formula & symmetry & system & method & result \\
\hline
hafnium ruthenium iridium oxide (HfRu$_2$IrO$_8$) & Pmmm, No. 47 & +1.5% (100) biaxial strain & DFT-PBE & longest center-to-vertex distance in the Ir coordination polyhedron 2.031 Å; strain component in the direction normal to (100) -0.943 % \\
intermetallic FeIrNi$_2$ & Pmm2, No. 25 & under 6 GPa pressure & DFT-PBE & longest center-to-vertex distance in the Ir coordination polyhedron 2.646 Å; volumetric change -2.591 % \\
intermetallic Ir$_2$Al$_9$ & P2$_1$/c, No. 14 & uniaxial strain ∥ [001]: -3.6% & DFT-PBE & longest center-to-vertex distance in the Ir coordination polyhedron 2.602 Å; mean transverse strain ε$_{trans}$ 0.734 % \\
RuIr2NbO8 & Cmm2 & - & DFT-PBEsol & longest center-to-vertex distance in the Ir coordination polyhedron 2.068 Å \\
intermetallic Ti$_4$Ir$_7$Co & C2/m, No. 12 & under 10 GPa pressure & DFT-PBEsol & longest center-to-vertex distance in the Ir coordination polyhedron 2.989 Å; volumetric change -3.415 % \\
Ru3Ir & Pmm2 & - & DFT-PBE & longest center-to-vertex distance in the Ir coordination polyhedron 2.732 Å \\
titanium platinum iridium silicide (TiPtIr$_2$Si$_4$) & Pm, No. 6 & uniaxial strain ∥ [001]: -3% & DFT-PBEsol & longest center-to-vertex distance in the Ir coordination polyhedron 2.974 Å; mean transverse strain ε$_{trans}$ 1.184 % \\